## diamond cubic silicon in Fd-3m, cubic, complex of a substitutional selenium impurity and a substitutional tellurium impurity, charge +1, spin 1/2, about C3v symmetry, nucleus: Si with 4 Si at 2.34 to 2.36 Å, 5.79 Å from the atom with the most spin, mean of 3 alike
DD-PBE0 on HSE06 geometries results
remark: probably depends on the cell's size; sensitive to the k-mesh
Voronoi atomic spin population ρ: 0.005 electrons

## amorphous indium-gallium oxide (1:2 In:Ga), O atom (of those within 4 Å) whose 1s level changes most at an O vacancy (charge 0)
LAK on r²SCAN geometries results
remark: such values missed their lab check; a learned potential made the glass; some sites may ionize in a larger cell; some sites include a lasting rearrangement of the glass
¹⁷O NMR quadrupolar coupling magnitude abs(C_Q), averaged over 33 sites: 4.36 MHz
min abs(C_Q) of ¹⁷O over 33 sites: 1.60 MHz
upper end of the range of ¹⁷O C_Q magnitudes across 33 sites: 6.86 MHz
site-to-site variation in the absolute ¹⁷O quadrupole coupling constant C_Q (1σ, 33 sites): 1.23 MHz
magnitude of the ¹⁷O quadrupole coupling constant C_Q (e²qQ/h), mean of 4 sites bonded to 3 Ga: 5.13 MHz
site-averaged magnitude of C_Q for ¹⁷O coordinated to 2 In and 1 Ga (9 sites): 4.22 MHz

## β-Si3N4(0001) terminated with 6.0 NH2 and 6.0 NH groups per nm², reaction N-H* + AlMe2Cl → N-AlMe2* + HCl (first ligand exchange), computational cell spanning 1.50 nm^2
r²SCAN+rVV10 results
remark: the saddle may be that of another motion
ZPE correction to the activation energy relative to the adsorbed state: -0.12 eV
ΔZPE‡ relative to the separated reactants: -0.07 eV

## an O vacancy in amorphous In-Ga-Zn oxide (In:Ga:Zn = 1:1:4), 156-atom sample no. 2
r²SCAN + transition-state theory results
remark: a learned potential made the glass; not checked against measurements; corrected for the glass's own relaxation
defect diffusivity at 100 °C in charge state +2, as log10(D in cm²/s): -16.7
defect diffusivity at 200 °C in charge state +2, as log10(D in cm²/s): -13.0

## α-cristobalite SiO2(101) with 4.9 single silanols per nm², reaction Sn-O-H* + ZnEt2 → Sn-O-ZnEt* + C2H6 (next cycle's ligand exchange; following O-H* + SnCl4 → O-SnCl3* + HCl and then O-SnCl3* + H2O → O-SnCl2(OH)* + HCl and then O-SnCl2(OH)* + H2O → O-SnCl(OH)2* + HCl and then O-SnCl(OH)2* + H2O → O-Sn(OH)3* + HCl; the grafted Sn is bonded to one O and one OH of the surface), 1.63 nm² cell
transition-state theory on rev-vdW-DF2//r²SCAN+rVV10 results
remark: r2SCAN+rVV10 missed its lab check on barriers; the starting surface has a lower form
log10(r/s⁻¹) per free site from the gas at 1 Torr and 100 °C: 1.7
log10(r/s⁻¹) per free site from the gas at 1 Torr and 200 °C: 1.5
log10(r/s⁻¹) per free site from the gas at 1 Torr and 300 °C: 1.4
log10(r/s⁻¹) per free site from the gas at 1 Torr and 400 °C: 1.4
log10(kf/s⁻¹) at 100 °C starting from the adsorbed pre-reaction complex: 5.8
log10(kf/s⁻¹) at 200 °C starting from the adsorbed pre-reaction complex: 7.3

## unpassivated clean InN(11-20) surface, reaction In(CH3)3(g) → In(CH3)2* + CH3* (dissociative adsorption; In(CH3)2 goes to the N atom and CH3 to the In atom) at two bonded surface atoms (bare In and bare N), 1.40 nm² simulation cell
r²SCAN+rVV10 results
remark: this method missed its lab check on barriers; a lower path may exist; no saddle was found
forward barrier from the beginning of the reaction path: 0.00 eV

## interstitial Ni in amorphous GeS2, EF = E_CBM − Eg/2
r²SCAN+rVV10 on r²SCAN geometries results
remark: not checked against measurements; a learned potential made the glass; the guest binds to a flaw of the glass in some cells
energetically favored charge state: 0.00 e

## pristine (110) facet of InP, reaction Zn(C2H5)2(g) → ZnC2H5* + C2H5* (dissociative adsorption; ZnC2H5 goes to the P atom and C2H5 to the In atom) at two top atoms that face each other across a trough (bare In and bare P), computational cell spanning 1.47 nm^2
r²SCAN+rVV10 results
remark: charges from the smooth valence density
net Bader charge of the reacting In at the TS: 0.95 e
net Bader charge of the reacting P at the TS: -0.91 e
net Bader charge of the reacting Zn at the TS: 0.76 e
net Bader charge of the reacting C at the TS: -0.46 e

## corundum (aluminum oxide), complex of carbon replacing oxygen and carbon replacing oxygen, ground-state configuration in each charge state
DD-r²SCAN results
remark: not checked against measurements
charge-state transition level (+/0) referenced to the VBM: 5.11 eV
dε(+1/0)/dP, referenced to the VBM: -7 meV/GPa
d(EC − ET)/dp, +1/0 level: 58 meV/GPa

## wurtzite aluminum nitride in P6_3mc, hexagonal, complex of titanium replacing aluminum and yttrium replacing aluminum, charge -1, spin 1, about Cs symmetry, nucleus: Al with 4 N at 1.83 to 1.91 Å, 3.17 Å from the atom with the most spin, mean of 2 alike
DD-PBE0 on HSE06 geometries results
remark: the isotropic part lacks core polarization
²⁷Al Fermi contact coupling A_iso: 5.33 MHz
²⁷Al anisotropic hyperfine constant b (A∥ = a + 2b): 0.60 MHz

## hfac (hexafluoroacetylacetonate) H-loss step Rh(hfac)(CO)2* → Rh(CF3C(O)CC(CF3)O)(CO)2* + H* on Rh(211) precovered with 5.6 Al per nm², 1.78 nm² cell, hfac: hexafluoroacetylacetonate
harmonic transition-state theory on rev-vdW-DF2 results
remark: this method missed its lab check on clean surfaces' barriers; it may split as it lands; the barrier may be too low, as DFT didn't follow the whole path; may be too fast, as any rise to the separated fragments isn't counted
200 °C forward rate constant, log10(k/s⁻¹): -7.4
300 °C forward rate constant, log10(k/s⁻¹): -3.6
400 °C forward rate constant, log10(k/s⁻¹): -1.0

## reaction Co(tmeda)Cl2* → Co(tmeda)Cl* + Cl* on Si-terminated CoSi2(111) precovered with 6.1 Co per nm², 1.49 nm² cell, tmeda: tetramethylethylenediamine
r²SCAN+rVV10//rev-vdW-DF2 results
remark: the same calculation in rev-vdW-DF2 missed its lab check on clean surfaces' barriers; the saddle has no imaginary mode on a rigid slab; the top lies below the separated reactants or products
transition-state energy referenced to the vapor-phase reactant: -2.55 eV

## YAl3N4 in Cm, monoclinic, rhodium replacing yttrium, alloy with an ordered atomic arrangement
HSE06 results
nearest-neighbor Rh-N distance (charge state +2): 1.85 angstrom
distance of the Rh atom from the lattice site, charge +2: 0.05 angstrom
nearest-neighbor Rh-N distance (charge state +1): 1.93 angstrom
distance of the Rh atom from the lattice site, charge +1: 0.05 angstrom
nearest-neighbor Rh-N distance (charge state 0): 1.99 angstrom
distance of the Rh atom from the lattice site, charge 0: 0.10 angstrom

## a Ga vacancy near the interface of HfO2 on GaN(0001), 1.6 Å into the GaN from interface 2, the N face, (000-1), of GaN against HfO2, at a site bonded to 4 N
HSE06 results
remark: one site in one model
net spin moment, q = +2: 1 μB
closest N–N distance across the vacancy at charge +2: 1.16 angstrom
maximum Hirshfeld spin moment on a single atom (N), charge state +2: 0.45 μB

## NiSi (nickel monosilicide) in Pnma, orthorhombic, pair of substitutional Al on the Si site and off-centre substitutional C on the Ni site, MnP-type lattice, 96-site supercell, 4.13 Å apart on sites 3.48 Å apart, with 1 host neighbour(s) in common, C next to 4 Si and 1 Ni
r2SCAN results
excess relaxation volume of the pair over the two separated defects combined: 0.4 Å^3
largest displacement among the host lattice atoms: 0.67 angstrom
QTAIM atomic charge q(Al): 1.96 e
minimum Al-Ni distance: 2.38 angstrom
off-centre shift of aluminum relative to its lattice site: 0.11 angstrom
QTAIM atomic charge q(C): -2.54 e

## pristine monoclinic ZrO2(-111), surface Zr atom (bonded to 6 O, and to As of the adsorbate; 1.1 Å below the adsorbate-free surface's top heavy atom) beside intact adsorbed AsH3, θ = 0.75 nm⁻²
PBEsol ΔSCF on r²SCAN+rVV10 geometries results
remark: its lab check passed, but had no case like this; less sure for a transition metal in a compound
Zr 3d5/2 binding energy shift relative to the substrate peak: 0.11 eV

## hexagonal lanthana, germanium replacing lanthanum, μ_tot(q = -2) = 1 μB, μ_tot(q = -3) = 0 μB
HSE06 results
remark: one charge is never the lowest (negative U); it has rearranged away from the named sites
charge-state transition level (2-/3-) referenced to the VBM: 4.17 eV
charge-state transition level (2-/3-) under the CBM: 1.07 eV

## HfZrO4 (HZO) in Pc, monoclinic, native oxygen interstitial, μ_tot(q = 0) = 0 μB, μ_tot(q = -1) = 1 μB
HSE06 results
remark: one charge is never the lowest (negative U)
charge-state transition level (0/-) referenced to the VBM: 2.89 eV
charge-state transition level (0/-) under the CBM: 2.72 eV

## gaseous SiI3, name: triiodosilyl radical
binary-encounter-Bethe (BEB) theory on G0W0 levels//ωB97X-D3(BJ) results
remark: this method missed its lab check
maximum total electron-impact ionization cross section: 20.3 Å²

## cubic Y2O3 in Ia-3, Cu on Y's site, charge +2, spin 1, on the Y site with 6 O at a mean 2.28 Å, about C1 symmetry, nucleus: Cu with 4 O at 1.85 to 1.90 Å, part of the defect, 3.05 Å from the atom with the most spin
DD-PBE0 on HSE06 geometries results
remark: not checked against measurements; a lower, rearranged state exists
CQ(⁶³Cu): 98.9 MHz

## 4H-SiC(000-1), with one H on each top C atom, etch step (*Si)3CH + NF2(g) → (*Si)3C• + NHF2(g) (NF2• taking H), 0.98 nm² cell
HSE06-D3(BJ)//r²SCAN+rVV10 with a CCSD(T) cluster correction results
remark: not checked against measurements; its electronic state is in doubt; on the hexagonally stacked one of this polytype's two terraces
energy change on adsorption of the intact reactant (negative if bound): -0.12 eV

## GaN/SiO2 heterostructure formed on the polar surfaces of GaN, Ga dangling bond (backed by three N) with added Cl (charge +2; 0.1 Å into the amorphous SiO2 from the interface at the Ga face (0001) of GaN; nearest its centre are Cl at 1.3 Å, Ga at 1.3 Å and N at 2.1 Å) in a stack
PBEsol on HSE06 geometries results
remark: atoms' shifts narrowly missed their lab check; one small model of the interface; the passivant doesn't stay bonded at the defect; the defect has rebonded away from its first site
initial-state contribution to the defect-induced Ga 2p binding-energy shift of an atom 2.8 Å from the defect's center: 1.79 eV
initial-state contribution to the defect-induced N 1s binding-energy shift of an atom 2.9 Å from the defect's center: 1.30 eV
initial-state contribution to the defect-induced O 1s binding-energy shift of an atom 3.1 Å from the defect's center: 1.44 eV
initial-state contribution to the defect-induced Ga 2p binding-energy shift of an atom 3.1 Å from the defect's center: 0.69 eV
initial-state contribution to the defect-induced Si 2p binding-energy shift of an atom 3.4 Å from the defect's center: 1.77 eV
defect-induced Ga 2p XPS binding energy shift in the initial-state approximation for the one atom of the lower-valued of 2 types located 3.8 Å from the center of the defect: 0.77 eV

## substitutional Sb_Si at the coincidence-site interface of C54-structure TiSi2(001) with bcc-Ta(110), 1 solute atom per 1.18 nm², 6:15 surface cell match, 10.7° rotation, Ta strained by 1.6% and 0.2%, a < b < c setting
RPBE results
remark: not checked against measurements; an idealized interface, with no sites tried inside the Ta
min E_seg vs. substitutional solute in bulk TiSi2 (E_seg < 0: segregation favored): -0.67 eV

## W adatom on WSi2(103) (C11b, Si/W-terminated), non-reconstructed surface
RPBE results
remark: the same calculation in r2SCAN missed its lab check on pure metals' adatoms; its lowest form is W on Si's site plus Si adatom; a lower path may exist; may not be converged with the cell's size; this ideal face wouldn't be stable in equilibrium
migration barrier perpendicular to [010]: 1.59 eV
ΔEf + ΔEm for diffusive transport perpendicular to [010], stoichiometric crystal at 300 °C: 3.16 eV
energy of the saddle point for diffusion perpendicular to [010] with respect to the unreconstructed defect: 1.26 eV